{"compound": "Gd₆Ni₂Sn", "space_group": "No. 71", "system": "Gd-155 Moessbauer spectrometry", "method": "r2SCAN meta-GGA", "⟨δ⟩ relative to the SmPd₃ source [mm/s]": 0.14}
{"compound": "Gd2Mo4O15", "space_group": "P-1", "system": "155Gd Mössbauer spectrum", "method": "r2SCAN meta-GGA", "⟨δ⟩ relative to the SmPd₃ source [mm/s]": 0.59}
{"compound": "Gd₅CoSb₂", "space_group": "No. 62", "system": "Gd-155 Moessbauer spectrometry", "method": "r2SCAN+rVV10", "⟨δ⟩ relative to the SmPd₃ source [mm/s]": 0.34}
{"compound": "orthorhombic Gd₂TiO₅", "system": "Gd-155 Moessbauer spectrometry", "method": "r2SCAN meta-GGA", "⟨δ⟩ relative to the SmPd₃ source [mm/s]": 0.53}
{"compound": "Gd₅Po₂O₁₀Cl₃", "space_group": "No. 12", "system": "Gd-155 Moessbauer spectrometry", "method": "r2SCAN meta-GGA", "⟨δ⟩ relative to the SmPd₃ source [mm/s]": 0.54}
{"compound": "Gd₃ScO₆", "space_group": "No. 36", "system": "Gd-155 Moessbauer spectrometry", "method": "r2SCAN meta-GGA", "⟨δ⟩ relative to the SmPd₃ source [mm/s]": 0.52}
{"compound": "Gd₃Cu₄Sn₄", "space_group": "No. 71", "system": "Gd-155 Moessbauer spectrometry", "method": "r2SCAN meta-GGA", "⟨δ⟩ relative to the SmPd₃ source [mm/s]": 0.56}
{"compound": "Rb₂Gd₄Ag₄S₉", "space_group": "No. 12", "system": "Gd-155 Moessbauer spectrometry", "method": "r2SCAN meta-GGA", "⟨δ⟩ relative to the SmPd₃ source [mm/s]": 0.56}
{"compound": "Tl₂Gd₃Cu₅S₈", "space_group": "No. 8", "system": "Gd-155 Moessbauer spectrometry", "method": "r2SCAN meta-GGA", "⟨δ⟩ relative to the SmPd₃ source [mm/s]": 0.54}
{"compound": "Gd₂CoSn₄", "space_group": "No. 38", "system": "Gd-155 Moessbauer spectrometry", "method": "r2SCAN meta-GGA", "⟨δ⟩ relative to the SmPd₃ source [mm/s]": 0.65}
{"compound": "Gd₃Pt₂Si₄", "space_group": "No. 12", "system": "Gd-155 Moessbauer spectrometry", "method": "r2SCAN meta-GGA", "⟨δ⟩ relative to the SmPd₃ source [mm/s]": 0.53}